Calculated properties

gaseous InMe2(acac), acac: acetylacetonato; PBE0-D3(BJ); In-L bond length (L bound through C): 2.140 Å; In-L bond length (L bound through O): 2.169 Å; q_IAO of the central In: 1.12 e; QTAIM atomic charge q(In) at the central atom: 1.48 e
NiSi2 [Fm-3m], randomly placed P atoms on Si sites, 12.1 per 100 lattice sites, or 18% of the Si sites, atoms at rest, averaged over directions; PBEsol + Kubo-Greenwood (remark: not checked against measurements); ρ0: 45.7 uOhm cm; ρ_res/c (c = defect concentration): 3.8 μΩ cm per % of sites
cubic germanium (Ge) [Fd-3m, #227], Ge-site Al impurity at the 30-degree Shockley partial dislocation, Burgers vector 1/6⟨112⟩, line along ⟨110⟩, glide plane (111), core structure: glide set, with its core atoms paired along the line, one defect per 16.1 Å of line; r2SCAN (remark: this method missed its lab check in Si); Eb to the dislocation (q = -1, Eb > 0 attractive): 0.22 eV
Rh self-diffusion along the coincidence interface of Rh(111) with bcc Ta(110), 6:5 interface supercell, azimuthal rotation 19.5°, misfit strain of -0.4% and -2.4% taken up by Ta; RPBE (remark: the same calculation in r2SCAN missed its lab check; an idealized interface; metastable, as the host can rebuild around the defect); Ea along [-101], with any defect formation energy included: 2.89 eV; Ea along [1-21], with any defect formation energy included: 2.90 eV
the gas-phase dissociative electron attachment e⁻ + InHEt2 → InHEt⁻ + C2H5; B2GP-PLYP-D3(BJ)//ωB97X-D3(BJ) (remark: not checked against measurements); 0 K thermochemical threshold energy: 1.15 eV
ZrSi2 [Cmcm], H migration by the interstitial mechanism; RPBE on rescaled r2SCAN geometries (remark: not checked against measurements); migration barrier for 3D diffusion without ZPE correction: 0.58 eV; Em for 3D diffusion (incl. r2SCAN ZPE): 0.56 eV
free pair of neutral yttrium and mercury atoms, lowest-energy state found, with respect to the isolated atoms; scalar-relativistic ωB97M-V (remark: not checked against measurements); interatomic potential energy U(r) at r = 2.4 Å: 1.256 eV; interatomic potential energy U(r) at r = 2.6 Å: 0.462 eV; interatomic potential energy U(r) at r = 2.8 Å: 0.091 eV; interatomic potential energy U(r) at r = 3 Å: -0.070 eV
borophosphosilicate glass with three B and two P to 14 Si (modelled as Si28B6P4O75), reaction B-O + H2O → B-OH + H-O of one molecule with one B-O bond, at one 1.38 Å bond picked as typical, with the attacked B bonded to 3 O, and the leaving O to 1 B and 1 P at an angle of 142° to the bond; rev-vdW-DF2 on r2SCAN+rVV10 geometries (remark: not checked against measurements; the glass is a bond-switching model); reactant complex energy with respect to the isolated molecule and the empty glass: -0.46 eV
gas-phase formation of IrH(acac)(CH3)(CO) from Ir(acac)(CO) and CH4 via oxidative addition, acac: acetylacetonate; ωB97X-D3(BJ); q_Hirshfeld(Ir) in the first reactant: 0.11 e; C–H bond length (reacting bond, second reactant): 1.10 Å; second-reactant Mayer bond order for the C–H bond that undergoes reaction: 1.00; Hirshfeld atomic charge q(C) in the second reactant: -0.17 e
the reaction Al(CH3CH(CH2)CH3)3Cl* + Cu* → Al(CH3CH(CH2)CH3)2Cl* + Cu(CH3CH(CH2)CH3)* on Al-terminated θ-CuAl2(001); harmonic transition-state theory on rev-vdW-DF2 (remark: this method missed its lab check on barriers; the saddle is only one stage's, and another may be higher; DFT didn't follow the whole path; the saddle is mainly another motion than the bond's breaking); log10 of the backward rate constant in site⁻¹ s⁻¹ at 300 °C and unit coverages: 5.2
In-Ga-Zn oxide (amorphous, 1:1:4 metal atomic ratio), O atom (bonded to 2 In and 2 Zn; 3.54 Å from the defect) at an O vacancy (charge 0; the missing O was bonded to 2 In and 2 Zn; nearest metals In at 1.8 Å, In at 2.2 Å, Zn at 2.4 Å, Zn at 3.0 Å and Zn at 3.4 Å); LAK on r2SCAN geometries (remark: such values missed their lab check; a learned potential made the glass; it may ionize in a larger cell); NQCC C_Q for ¹⁷O: 2.18 MHz
the gas-phase ion-pair formation e⁻ + WF5(OEt) → WF4(OEt)⁺ + F⁻ + e⁻; B2GP-PLYP-D3(BJ)//ωB97X-D3(BJ) (remark: not checked against measurements); 0 K thermochemical threshold energy: 9.29 eV
B-tantala, Pt substitutional on Ta; r2SCAN with HSE06 band edges; zero-phonon line for electron capture in charge state 0: 3.22 eV; Franck-Condon shift dFC for capture of an electron by a center of charge 0: 0.91 eV; mean phonon energy Eph for capture of an electron by the 0 charge state: 68 meV; lower-bound estimate of the Huang–Rhys parameter S for electron trapping in charge state 0: 13.4; classical ΔEb for nonradiative electron capture at charge 0: 1.47 eV; emission FWHM at 300 K for electron capture in charge state 0: 0.63 eV
hydroxylated monoclinic ZrO2(001), with 7.5 bridging OH per nm², etch step *Zr + *OH + HF(g) → *Zr-F + H2O(g) (HF turning OH into H2O), 1.07 nm² cell; transition-state theory on ωB97M-V//r2SCAN+rVV10 (remark: not checked against measurements; the products lie above the transition state); log10 of the pseudo-first-order rate constant in s⁻¹ per free site, from the gas at 1 Torr and 600 °C: 4.3
hexafluoroacetylacetone (enol) adsorbed on fluorinated monoclinic HfO2(-111), with 18.3 F per nm², coverage 0.76 per nm², intact; ωB97M-V//r2SCAN+rVV10 (remark: not checked against measurements; the surface is metastable, as it has a lower form; a bond of the surface opens); Ead (negative values indicate attraction to the surface): -0.98 eV
single Cl atom inserted into amorphous Ti37Al27C36, ensemble average over cells, no zero-point contribution; r2SCAN (remark: not checked against measurements; a site's energy may be too low, if the glass itself settled; a most stable site has a host atom moved to another place, and a lower one may have been missed; for H in metallic glasses such barriers are mostly above the measured ones; a learned potential made the glass); diffusion activation energy: 2.43 eV
electron-impact fragmentation of SF2 gas into the cation SF⁺ and the atomic anion F⁻; CCSD(T)//ωB97X-D3(BJ) (remark: not checked against measurements); 0 K thermochemical threshold energy: 10.57 eV
gas-phase reaction Al(N(CH3)2)2(dmap) → Al(N(CH3)2)2 + dmap, dmap: 1-dimethylamino-2-propoxide; CCSD(T)//PBE0-D3(BJ) (remark: not checked against measurements); molar enthalpy of reaction at 298 K: 580.8 kJ/mol
gas-phase reaction SiI4 + HF → SiFI3 + HI; transition-state theory on CCSD(T)//PBE0-D3(BJ) (remark: not checked against measurements; the barrier from the reactants' complex may be much higher); common logarithm of the pseudo-unimolecular rate constant in s⁻¹ at 200 °C with the co-reactant at 100 Pa: -10.9; common logarithm of the pseudo-unimolecular rate constant in s⁻¹ at 300 °C with the co-reactant at 100 Pa: -8.3; common logarithm of the pseudo-unimolecular rate constant in s⁻¹ at 400 °C with the co-reactant at 100 Pa: -6.5
monoclinic IGZO (InGaZnO4) [P2/m, #10], Zn-on-Ga antisite defect, Ga and Zn ordered in rows, charge +1, spin 1, about Cs symmetry, nucleus: Zn with 4 O at 1.94 to 1.99 Å, 2.47 Å from the atom with the most spin, mean of 2 alike; DD-PBE0 on HSE06 geometries (remark: the isotropic part lacks core polarization); ⁶⁷Zn Fermi contact parameter a: -12.5 MHz; axial hyperfine parameter b(⁶⁷Zn) (where A∥ = a + 2b): 1.45 MHz
amorphous In-Zn oxide (In:Zn = 2:1), O atom (bonded to 4 In; 2.46 Å from the defect) at interstitial H (charge -1; as H on metal; nearest metals In at 1.9 Å, In at 1.9 Å, In at 3.0 Å, In at 3.1 Å and In at 3.4 Å); r2SCAN (remark: not checked against measurements; a learned potential made the glass; the structure isn't a minimum in HSE06; usually not the lowest form at this charge; without the cell's charged background, about 0.2 eV higher per unit of positive charge; with the core hole its sign may differ); initial-state O 1s binding energy relative to the average for oxygen in the defect-free film: 0.26 eV; O 1s BE shift (initial state only, same atom, defective minus pristine): -0.40 eV
adsorbed Br atom on Mo(110); rev-vdW-DF2 (remark: this method missed its lab check); adsorption energy, with more negative values meaning stronger binding: -4.06 eV; energy of formation from HBr(g) and H2(g): -2.37 eV
the reaction NH3* → NH2* + H* on Ni/Si-terminated NiSi(111); optB88-vdW//rev-vdW-DF2 (remark: the same calculation in rev-vdW-DF2 missed its lab check); Ea from the adsorbed reactant: 0.71 eV; transition-state energy relative to the gas-phase reactant: -0.42 eV
single Al adatom on a freestanding 1T-PtS2 monolayer; HSE06 (remark: the defect holds the carrier little better than the perfect sheet does; the same atoms are lower as another defect; such values missed their lab check); double donor level (2+/+) above Ev: -0.23 eV; double donor level (2+/+) below Ec: 2.92 eV; defect level ε(+2/+1) with respect to the vacuum level: -7.25 eV